HSE06 on r2SCAN geometries predicts that an O atom (bonded to 2 Ga and 1 Zn; 3.23 Å from the defect) at an O vacancy (charge 0; the missing O was bonded to 1 Ga and 2 Zn; nearest metals Zn at 1.8 Å, Zn at 2.4 Å, Ga at 3.5 Å, Zn at 3.6 Å and Zn at 3.6 Å) in amorphous InGaZnO4 (remark: such values missed their lab check; a learned potential made the glass; it may ionize in a larger cell; includes a lasting rearrangement of the glass) has a NQCC C_Q for ¹⁷O of 5.04 MHz.
LAK on r2SCAN geometries predicts that an O atom (bonded to 4 In at 2.16 to 2.27 Å) in amorphous In-Ga-O with In:Ga = 3:1 (defect-free, melt-quenched sample 1) (remark: such values missed their lab check; a learned potential made the glass; the sign means little, as η is near 1) has a NQCC C_Q for ¹⁷O of 1.13 MHz.
HSE06 on r2SCAN geometries gives an O atom (bonded to 4 In; 3.49 Å from the defect) at an O vacancy (charge 0; the missing O was bonded to 3 In; nearest metals In at 1.5 Å, In at 1.9 Å, In at 2.6 Å, In at 3.0 Å and In at 3.5 Å) in non-crystalline In–Ga–Zn oxide with [In]:[Ga]:[Zn] = 10:1:1 (remark: such values missed their lab check; a learned potential made the glass) a NQCC C_Q for ¹⁷O of 2.42 MHz.
DFT (r2SCAN) gives an O atom (bonded to 2 In and 1 Zn; 2.49 Å from the defect) at an O vacancy holding one H (charge +1; as H on metal; the missing O was bonded to 3 In; nearest metals In at 2.1 Å, In at 2.3 Å, In at 2.6 Å, In at 2.9 Å and In at 3.3 Å) in non-crystalline In–Ga–Zn oxide with [In]:[Ga]:[Zn] = 5:1:6 (remark: such values missed their lab check; a learned potential made the glass) a NQCC C_Q for ¹⁷O of -4.95 MHz and an EFG tensor asymmetry of 0.83.
HSE06 on r2SCAN geometries predicts that an O atom (bonded to 2 In and 2 Zn; 3.76 Å from the defect) at an O vacancy holding two H (charge 0; as two H on metals; the missing O was bonded to 1 In, 1 Ga and 2 Zn; nearest metals Ga at 1.8 Å, Zn at 1.8 Å, Zn at 2.5 Å, In at 2.9 Å and Zn at 3.5 Å) in amorphous In-Ga-Zn oxide (In:Ga:Zn = 1:3:6) (remark: such values missed their lab check; a learned potential made the glass; includes a lasting rearrangement of the glass) has a NQCC C_Q for ¹⁷O of 2.36 MHz.
LAK on r2SCAN geometries gives an O atom (bonded to 3 In and 1 Zn at 2.03 to 2.32 Å) in non-crystalline In–Ga–Zn oxide with [In]:[Ga]:[Zn] = 3:1:1 (defect-free, melt-quenched sample 1) (remark: such values missed their lab check; a learned potential made the glass) a NQCC C_Q for ¹⁷O of -2.14 MHz.
DFT (r2SCAN) gives an O atom (bonded to 2 Ga and 1 Zn; 3.79 Å from the defect) at interstitial H (charge +1; as a hydroxyl; nearest metals Ga at 2.4 Å, Zn at 2.5 Å, Zn at 2.8 Å, Zn at 2.9 Å and Zn at 2.9 Å) in non-crystalline In–Ga–Zn oxide with [In]:[Ga]:[Zn] = 1:3:2 (remark: such values missed their lab check; a learned potential made the glass) a NQCC C_Q for ¹⁷O of 5.46 MHz and an EFG tensor asymmetry of 0.55.
HSE06 on r2SCAN geometries gives an O atom (bonded to 1 In, 2 Ga and 1 Zn; 2.99 Å from the defect) at interstitial H (charge -1; as a hydroxyl; nearest metals Zn at 2.3 Å, Zn at 2.5 Å, In at 2.6 Å, In at 2.6 Å and In at 2.9 Å) in non-crystalline In–Ga–Zn oxide with [In]:[Ga]:[Zn] = 3:1:2 (remark: such values missed their lab check; a learned potential made the glass; it may ionize in a larger cell; metals trap two of the electrons, and in HSE06 such forms are almost never as stable as charge +1; the sign means little, as η is near 1) a NQCC C_Q for ¹⁷O of -3.70 MHz.
LAK on r2SCAN geometries gives an O atom (bonded to 1 In and 2 Ga; 3.44 Å from the defect) at interstitial H (charge -1; as a hydroxyl; nearest metals Ga at 2.4 Å, In at 2.5 Å, In at 2.8 Å, Ga at 2.9 Å and Ga at 3.0 Å) in amorphous In-Ga-O with In:Ga = 1:2 (remark: such values missed their lab check; a learned potential made the glass; it may ionize in a larger cell; metals trap two of the electrons, and in HSE06 such forms are almost never as stable as charge +1) a NQCC C_Q for ¹⁷O of 4.67 MHz.
LAK on r2SCAN geometries predicts that an O atom (bonded to 3 In and 1 Ga at 2.04 to 2.24 Å) in amorphous In-Ga oxide (In:Ga = 2:1) (defect-free, quenched sample 2) (remark: such values missed their lab check; a learned potential made the glass; the sign means little, as η is near 1) has a NQCC C_Q for ¹⁷O of 2.18 MHz.
LAK on r2SCAN geometries gives an O atom (bonded to 3 In at 2.02 to 2.14 Å) in non-crystalline In–Ga–Zn oxide with [In]:[Ga]:[Zn] = 2:1:1 (defect-free, melt-quenched sample 2) (remark: such values missed their lab check; a learned potential made the glass; the sign means little, as η is near 1) a NQCC C_Q for ¹⁷O of 4.95 MHz.
DFT (r2SCAN) gives an O atom (bonded to 2 Ga and 1 Zn; 3.34 Å from the defect) at an O vacancy holding one H (charge -1; as H on metal; the missing O was bonded to 3 In and 1 Ga; nearest metals Ga at 2.3 Å, In at 2.3 Å, In at 2.4 Å, In at 2.5 Å and Zn at 3.1 Å) in amorphous In-Ga-Zn oxide (In:Ga:Zn = 1:2:1) (remark: such values missed their lab check; a learned potential made the glass; it may ionize in a larger cell; metals trap two of the electrons, and in HSE06 such forms are almost never as stable as charge +1; includes a lasting rearrangement of the glass) a NQCC C_Q for ¹⁷O of 5.34 MHz and an EFG tensor asymmetry of 0.65.